According to r2SCAN+rVV10, a surface Hf atom (bonded to 6 O; 1.5 Å below the adsorbate-free surface's top heavy atom) beside the adsorbed product of the step O-H* + (O)2Hf(NEtMe)2* → (O)3Hf(NEtMe)* + HNEtMe (earlier: Hf(NEtMe)4 binds at O-H and loses NEtMe as HNEtMe, then the grafted group loses NEtMe as HNEtMe to another O-H) on OH-terminated m-HfO2(001) (7.6 bridging OH nm⁻²) (adsorbate coverage of 0.95 per nm²) (remark: the product may have lower forms) has a shortest Hf-O bond distance of 1.97 Å and a length of the longest hafnium–oxygen bond of 2.33 Å.